Simulation summary

Q: What does LDA give for a sheet of Pt4S3Se5 (Pm) (1 layer) (remark: doubtful)?
A: The ionisation energy is 5.95 eV.

Q: What does HSE06 give for a neutral vacant sulfur site (Va_S) (site 7 of 7) in Pb₃Bi₂S₆ (P1̄) (simulation box of 44 atoms)?
A: The calculated widest band gap in the vicinity of the Fermi level is 0.694 eV and the calculated energy gap between occupied and unoccupied states is 0.694 eV.

Task: estimate the HSE06 result for a neutral Au vacancy in Mg2AuIn (P4/mmm) (32-atom cell).
Answer: D(E) averaged from about 0.4 eV below to about 0.4 eV above E_F 0.306 states/eV per atom

Task: estimate the HSE06 result for NaGeBiTe₃ (P3m1).
Answer: calculated direct band gap 1.588 eV